## orthorhombic Zr₂LaKO₆ in Pmm2, No. 25
MACE-MPA-0 (machine-learned potential) results
remark: without LO-TO splitting
highest zone-center phonon: 749 cm-1

## monoclinic GeTi₃O₈ in C2, No. 5
rVV10 results
calculated smallest direct gap: 3.508 eV

## trigonal Al₂GaAs₂Sb in P3m1, No. 156, constrained to the GaAl₂P₂Sb lattice
HSE03 results
calculated band gap: 0.95 eV

## ZnGeSe₂, sheet
LDA results
remark: doubtful
ionization potential: 6.20 eV

## rhombohedral AlRuTi₅C₃ in R3m, No. 160, under uniaxial strain of +2% in the [0001] direction
MACE-MPA-0 (machine-learned potential) results
energy relative to the unstrained cell: 4.020 meV/atom
uniaxial stress, positive in tension: 5.209 GPa

## NaTiSSe in Pmm2
RPBE results
density of states within about 0.2 eV of the Fermi level: 0.552 states/eV per atom
spin polarisation near the Fermi level: 94.20 %
largest spin moment on one atom: 0.835 μB

## ZnS in P63mc, +1.6% biaxial strain in the (11-20) plane
GGA-PBEsol results
electron effective mass: 0.16 m_e
experiment: unstrained ZnS (phase not stated): electron mass = 0.27 m_e

## tetragonal IrLaSi₃ in I4mm, No. 107, biaxially strained by -1.5% in the (110) plane
r²SCAN results
density of states within about 0.2 eV of the Fermi level: 0.306 states/eV per atom
energy relative to the unstrained cell: 6.567 meV/atom
mean in-plane stress, positive in tension: -3.842 GPa

## Al3Ta3N8 in P-6, at 15 GPa
HSE06@PBE results
calculated smallest direct gap: 2.951 eV

## Ti7NbC4 in R3m
GGA-PBE results
volume: 13.5 Å³/atom

## Mg2Zn3O5 in R3m
GGA-PBEsol results
formation energy: -1.97 eV/atom

## rhombohedral Sb in R3̄m, No. 166, initial symmetry P21/m
rev-vdW-DF2 results
remark: doubtful: it includes the strain energy of another functional's geometry
energy relative to the R-3m structure: 50.60 meV/atom

## WMoTe4 in P21/m, +1.2% biaxial strain in the (001) plane
optB88-vdW results
density of states within about 0.4 eV of the Fermi level: 0.334 states/eV per atom

## Rb2GeS3 in C2/m, +0.5% biaxial strain in the (100) plane
PBE0@PBE results
calculated band gap: 4.05 eV

## monoclinic Ni₅La₈B₁₂ in C2/m, No. 12
GGA-PBE results
volume: 17.2 Å³/atom

## tetragonal AlGa₆InN₈ in P4̄2m, No. 111, biaxially strained by -1.2% in the (001) plane
GGA-PBE results
calculated smallest direct gap: 1.428 eV